DFT results

| Formula | Symmetry | Theory | Theoretical band gap [eV] |
|---|---|---|---|
| BiTeS4 | #1 | r²SCAN+rVV10 | 0.00 |